DFT results

LDA predicts that AlAsSiS (space group P3m1) has a median optical transition energy of 4.542 eV.

PET-OMat-S (machine-learned potential) predicts that Zr4Mg (space group C2/m) has a volume of 23.0 Å³/atom.

rigid-ion Morse (force field) predicts that orthorhombic barium calcium titanium oxide BaCaTi$_2$O$_6$ (space group Pmm2) (under biaxial strain of +2.4% in the (100) plane) (remark: doubtful) has a volume of 12.4 Å³/atom.

rVV10 predicts that hexagonal iron lead telluride Fe$_3$PbTe$_2$ (space group P6$_3$/mmc) has a volume of 22.4 Å³/atom.

MACE-MPA-0 (machine-learned potential) gives AgCu5P (space group P4/mmm) (+2.4% biaxial strain in the (100) plane) a volume of 13.9 Å³/atom.

r2SCAN gives orthorhombic BaAg$_2$SiS$_3$Se (space group Cmc2$_1$) an average electron effective mass of 0.23 m0.

MACE-MPA-0 (machine-learned potential) gives HfZrTi2As2 (space group Cmmm) a bulk modulus B of 162 GPa.

In experiments on unstrained GaAs (F-43m), the refractive index is 3.42 (at 1250 nm, 298 K). r²SCAN+D4 predicts that wurtzite GaAs (space group P63mc) (+3.6% shear strain between [0001] and [1-100]) has an onset energy of strong light absorption (abs. coeff. 10/μm) of 2.431 eV, an optical reflectance for 589 nm light of 34.44 %, an index of refraction n for 589 nm light of 3.828, an absorption index k at 589 nm of 0.222, an index of refraction n for 193 nm light of 1.403 and an absorption index k at 193 nm of 2.859.